| compound | space group | case | method | remark | result |
|---|---|---|---|---|---|
| amorphous SiO2 network | - | reaction Si-O + CH3OH → Si-OCH3 + H-O of one molecule with one Si-O bond, attack on Si bonded to 4 O, cleaving one typical 1.61 Å bond to O that bridges 2 Si at 158° | r2SCAN on r2SCAN+rVV10 geometries | barely checked against measurements; a learned potential made the glass; probably about 0.2 eV too low, to judge by coupled cluster on molecules | transition-state energy (relative to the free gas and the empty glass) 1.64 eV; activation barrier (from the molecule's lowest state beside the bond) 1.63 eV |
| amorphous In-Ga-Zn oxide (In:Ga:Zn = 5:1:6) | - | In atom (bonded to 4 O at 2.03 to 2.08 Å), defect-free, quenched sample 1 | LAK on r2SCAN geometries | such values missed their lab check, which had only other elements; a learned potential made the glass | quadrupole coupling C_Q of ¹¹⁵In 288 MHz |
| fivefold site of GaF3(01-12) | - | reaction Ga* + 3 F* + 2 HCl(g) → Ga vacancy + GaFCl2(g) + 2 HF(g) at a top Ga atom (originally bonded to 5 F), surface unit cell of 2.01 nm² | r2SCAN+rVV10 | this method missed its lab check on which materials etch | overall reaction energy per atom removed 3.96 eV |
| unimolecular gas-phase decomposition of Ge(SiH3) to Ge + SiH3 | - | - | PBE0-D3(BJ)//ωB97X-D3(BJ) | not checked against measurements; an atom's spin-orbit lowering may be too small | bond dissociation energy at 0 K 2.36 eV |
| H_ad–Re_Mo complex, free-standing 2H-phase MoTe2 single layer | - | - | rev-vdW-DF2 | the same atoms are lower as another defect; not checked against measurements | formation energy when neutral (from hcp Re, H2 gas and bcc Mo) 2.94 eV |
| wurtzite AlN doped with Sc (25% of all cation sites), with the dopants filling adjacent c-planes in sequence | - | Al36Sc12N48 cell at zero stress, uniform ferroelectric switching through the h-BN-like structure | r2SCAN+rVV10 | not checked against measurements | switching barrier 149.9 meV per formula unit; energy of the reversed state relative to the start, with the dopants left in place -0.2 meV per formula unit |
| Si2N2O | Cmc21 | Fe on Si's site, charge 0, spin 2, about C1 symmetry, nucleus: Si with 1 O at 1.62 Å and 3 N at 1.70 to 1.73 Å, 3.11 Å from the atom with the most spin | r2SCAN on HSE06 geometries | the isotropic part lacks core polarization | isotropic ²⁹Si hyperfine coupling a -5.17 MHz; axial ²⁹Si hyperfine coupling b (A∥ = a + 2b) -0.72 MHz |
| diamond cubic Si | Fd-3m | Al on Si's site next to interstitial Ni, charge 0, spin 1/2, about Cs symmetry, nucleus: Si with 4 Si at 2.36 Å, 5.88 Å from the atom with the most spin, mean of 2 alike | r2SCAN on HSE06 geometries | the isotropic part lacks core polarization | isotropic ²⁹Si hyperfine coupling a -12.4 MHz; axial ²⁹Si hyperfine coupling b (A∥ = a + 2b) -2.68 MHz |
| tungsten disilicide | I4/mmm | C11b structure, uniaxial strain perpendicular to (100), in-plane lattice parameters fixed | r2SCAN | - | volume change (at 1.2% tensile strain) 1.2 %; volume change (at 3% tensile strain) 3.0 %; volume change (at 6% tensile strain) 6.0 %; volume change (at 9% tensile strain) 9.0 %; volume change (at 12% tensile strain) 12.0 %; volume change (at 15% tensile strain) 15.0 % |
| reaction 3 MoO2I2(g) + 4 CO(g) → Mo(s) + 2 MoOI3(g) + 4 CO2(g) | - | - | optB88-vdW//rev-vdW-DF2 | this method missed its lab check, putting depositions too far uphill | electronic reaction energy -2.45 eV; reaction free energy with each gas at 1 bar (200 °C) -1.25 eV; reaction free energy with each gas at 1 bar (300 °C) -1.06 eV; reaction free energy with each gas at 1 bar (400 °C) -0.87 eV |
| HZO | Pc | zirconium vacancy (VZr), polar orthorhombic phase, Hf and Zr in alternate (001) planes, charge -1, spin 1/2, about C1 symmetry, nucleus: O with 1 O at 1.32 Å and 1 Hf at 2.39 Å, part of the defect and with the most spin | HSE06 | the state is in doubt | principal ¹⁷O hyperfine value (smallest in size) 48.9 MHz; principal ¹⁷O hyperfine value (middle in size) 51.8 MHz; principal ¹⁷O hyperfine value (largest in size) -262 MHz; core-polarization part of the isotropic ¹⁷O hyperfine coupling 87.0 MHz |
| wurtzite ZnO | P63mc | vacancy of O next to a vacancy of Zn, charge +2, spin 1, about Cs symmetry, nucleus: O with 3 Zn at 2.00 to 2.01 Å, with the most spin, mean of 2 alike | PBEsol on HSE06 geometries | - | isotropic ¹⁷O hyperfine coupling a -8.48 MHz; axial ¹⁷O hyperfine coupling b (A∥ = a + 2b) -27.7 MHz; quadrupole coupling eQVzz/h of ¹⁷O -2.86 MHz; net spin on the atom (in its Voronoi cell) 0.416 electrons |